First-principles data

Q: What does r2SCAN give for an O atom (bonded to 2 In, 1 Ga and 1 Zn; 2.85 Å from the defect) at interstitial H (charge +1; as a hydroxyl; nearest metals Zn at 2.2 Å, Ga at 2.4 Å, In at 2.7 Å, Ga at 2.8 Å and In at 2.9 Å) in amorphous form of InGaZnO4 (remark: not checked against measurements; a learned potential made the glass; without the cell's charged background, about 0.2 eV higher per unit of positive charge; with the core hole its sign may differ)?
A: The initial-state O 1s core-level shift (CLS) from the mean O binding energy in the defect-free film is 0.53 eV and the defect-induced initial-state shift in the O 1s binding energy of the same atom is 0.15 eV.